According to r2SCAN, BaAs2O6 (P-31m) (at 600 K) has a frequency at which the normalised accumulated lattice thermal conductivity reaches 50% of 96 cm⁻¹ and a frequency at which the normalised accumulated lattice thermal conductivity reaches 90% of 362 cm⁻¹.

At the r2SCAN level, MgZnO2 (P3m1) (at 300 K) shows a frequency at which the normalised accumulated lattice thermal conductivity reaches 50% of 90 cm⁻¹ and a frequency at which the normalised accumulated lattice thermal conductivity reaches 90% of 240 cm⁻¹.

According to r2SCAN, D019 WIr3 (P63/mmc) (at 600 K) has a frequency at which the normalised accumulated lattice thermal conductivity reaches 50% of 124 cm⁻¹ and a frequency at which the normalised accumulated lattice thermal conductivity reaches 90% of 163 cm⁻¹.

According to r2SCAN, Ba2Bi2O7 (Imma) (at 600 K) has a frequency at which the normalised accumulated lattice thermal conductivity reaches 50% of 40 cm⁻¹ and a frequency at which the normalised accumulated lattice thermal conductivity reaches 90% of 210 cm⁻¹.

According to r2SCAN, BaZr3O4F6 (Fm-3m) (at 600 K) has a frequency at which the normalised accumulated lattice thermal conductivity reaches 50% of 67 cm⁻¹ and a frequency at which the normalised accumulated lattice thermal conductivity reaches 90% of 228 cm⁻¹.

At the r2SCAN level, CdBeS2 (Pna21) (at 600 K) shows a frequency at which the normalised accumulated lattice thermal conductivity reaches 50% of 38 cm⁻¹ and a frequency at which the normalised accumulated lattice thermal conductivity reaches 90% of 84 cm⁻¹.

At the r²SCAN+U level, FeSn(BO3)2 (P-1) (at 600 K) shows a frequency at which the normalised accumulated lattice thermal conductivity reaches 50% of 92 cm⁻¹ and a frequency at which the normalised accumulated lattice thermal conductivity reaches 90% of 240 cm⁻¹.

According to r2SCAN, Sr2SmNbO6 (P21/c) (at 300 K) has a frequency at which the normalised accumulated lattice thermal conductivity reaches 50% of 60 cm⁻¹ and a frequency at which the normalised accumulated lattice thermal conductivity reaches 90% of 193 cm⁻¹.

At the r2SCAN level, Cu2MgSiSeS3 (Cm) (at 600 K) shows a frequency at which the normalised accumulated lattice thermal conductivity reaches 50% of 35 cm⁻¹ and a frequency at which the normalised accumulated lattice thermal conductivity reaches 90% of 90 cm⁻¹.

According to r2SCAN, YbHCl (P4/nmm) (at 300 K) has a frequency at which the normalised accumulated lattice thermal conductivity reaches 50% of 48 cm⁻¹ and a frequency at which the normalised accumulated lattice thermal conductivity reaches 90% of 106 cm⁻¹.

At the r2SCAN level, L12 TaRh3 (at 300 K) shows a frequency at which the normalised accumulated lattice thermal conductivity reaches 50% of 125 cm⁻¹ and a frequency at which the normalised accumulated lattice thermal conductivity reaches 90% of 183 cm⁻¹.

At the r2SCAN level, Ca2N2F (C2/c) (at 300 K) shows a frequency at which the normalised accumulated lattice thermal conductivity reaches 50% of 88 cm⁻¹ and a frequency at which the normalised accumulated lattice thermal conductivity reaches 90% of 205 cm⁻¹.

According to r²SCAN+U, Sr6YFe(BO3)6 (R-3) (at 300 K) has a frequency at which the normalised accumulated lattice thermal conductivity reaches 50% of 54 cm⁻¹ and a frequency at which the normalised accumulated lattice thermal conductivity reaches 90% of 148 cm⁻¹.

At the r2SCAN level, WMo (Fd-3m) (at 600 K) shows a frequency at which the normalised accumulated lattice thermal conductivity reaches 50% of 109 cm⁻¹ and a frequency at which the normalised accumulated lattice thermal conductivity reaches 90% of 166 cm⁻¹.

According to r2SCAN, ScIn(AsO4)2 (I-4m2) (at 600 K) has a frequency at which the normalised accumulated lattice thermal conductivity reaches 50% of 80 cm⁻¹ and a frequency at which the normalised accumulated lattice thermal conductivity reaches 90% of 235 cm⁻¹.

At the r²SCAN+U level, NiFeGaO4 (Imma) (at 600 K) shows a frequency at which the normalised accumulated lattice thermal conductivity reaches 50% of 74 cm⁻¹ and a frequency at which the normalised accumulated lattice thermal conductivity reaches 90% of 209 cm⁻¹.

At the r2SCAN level, spinel CdCr2Se4 (Fd-3m) (at 300 K) shows a frequency at which the normalised accumulated lattice thermal conductivity reaches 50% of 38 cm⁻¹ and a frequency at which the normalised accumulated lattice thermal conductivity reaches 90% of 106 cm⁻¹.

At the r²SCAN+rVV10 level, Ba3SeS2 (P-3m1) (at 600 K) shows a frequency at which the normalised accumulated lattice thermal conductivity reaches 50% of 45 cm⁻¹ and a frequency at which the normalised accumulated lattice thermal conductivity reaches 90% of 89 cm⁻¹.

At the r2SCAN level, Nd4Cu2O7 (C2/m) (at 300 K) shows a frequency at which the normalised accumulated lattice thermal conductivity reaches 50% of 74 cm⁻¹ and a frequency at which the normalised accumulated lattice thermal conductivity reaches 90% of 409 cm⁻¹.

According to r2SCAN, Ca3BCNCl2 (Pnma) (at 300 K) has a frequency at which the normalised accumulated lattice thermal conductivity reaches 50% of 79 cm⁻¹ and a frequency at which the normalised accumulated lattice thermal conductivity reaches 90% of 205 cm⁻¹.

According to r2SCAN, YCuO3 (Pnma) (at 300 K) has a frequency at which the normalised accumulated lattice thermal conductivity reaches 50% of 80 cm⁻¹ and a frequency at which the normalised accumulated lattice thermal conductivity reaches 90% of 207 cm⁻¹.

According to r²SCAN+U, ZnNiFeF6 (P42nm) (at 300 K) has a frequency at which the normalised accumulated lattice thermal conductivity reaches 50% of 74 cm⁻¹ and a frequency at which the normalised accumulated lattice thermal conductivity reaches 90% of 190 cm⁻¹.

At the r²SCAN+rVV10 level, CuGaTeSe (I212121) (at 300 K) shows a frequency at which the normalised accumulated lattice thermal conductivity reaches 50% of 33 cm⁻¹ and a frequency at which the normalised accumulated lattice thermal conductivity reaches 90% of 73 cm⁻¹.

At the r2SCAN level, K4Hf5O12 (P-3m1) (at 300 K) shows a frequency at which the normalised accumulated lattice thermal conductivity reaches 50% of 61 cm⁻¹ and a frequency at which the normalised accumulated lattice thermal conductivity reaches 90% of 223 cm⁻¹.

At the r²SCAN+rVV10 level, MgAl2Te3Se (P1) (at 600 K) shows a frequency at which the normalised accumulated lattice thermal conductivity reaches 50% of 35 cm⁻¹ and a frequency at which the normalised accumulated lattice thermal conductivity reaches 90% of 82 cm⁻¹.

At the r²SCAN+rVV10 level, InP2S6 (R3) (at 600 K) shows a frequency at which the normalised accumulated lattice thermal conductivity reaches 50% of 34 cm⁻¹ and a frequency at which the normalised accumulated lattice thermal conductivity reaches 90% of 64 cm⁻¹.

According to r²SCAN+rVV10, ErSCl (Pmmn) (at 300 K) has a frequency at which the normalised accumulated lattice thermal conductivity reaches 50% of 47 cm⁻¹ and a frequency at which the normalised accumulated lattice thermal conductivity reaches 90% of 123 cm⁻¹.

According to r²SCAN+rVV10, Th3Sb4 (I-43d) (at 600 K) has a frequency at which the normalised accumulated lattice thermal conductivity reaches 50% of 44 cm⁻¹ and a frequency at which the normalised accumulated lattice thermal conductivity reaches 90% of 88 cm⁻¹.

According to r2SCAN, ZnBe2Te3 (Cc) (at 300 K) has a frequency at which the normalised accumulated lattice thermal conductivity reaches 50% of 39 cm⁻¹ and a frequency at which the normalised accumulated lattice thermal conductivity reaches 90% of 106 cm⁻¹.

At the r²SCAN+rVV10 level, Ca2ZrSe4 (Pbam) (at 300 K) shows a frequency at which the normalised accumulated lattice thermal conductivity reaches 50% of 49 cm⁻¹ and a frequency at which the normalised accumulated lattice thermal conductivity reaches 90% of 149 cm⁻¹.

At the r²SCAN+rVV10 level, La4N2Te2S (C2/m) (at 600 K) shows a frequency at which the normalised accumulated lattice thermal conductivity reaches 50% of 55 cm⁻¹ and a frequency at which the normalised accumulated lattice thermal conductivity reaches 90% of 334 cm⁻¹.

According to r2SCAN, SrMnPF (P4/nmm) (at 300 K) has a frequency at which the normalised accumulated lattice thermal conductivity reaches 50% of 67 cm⁻¹ and a frequency at which the normalised accumulated lattice thermal conductivity reaches 90% of 153 cm⁻¹.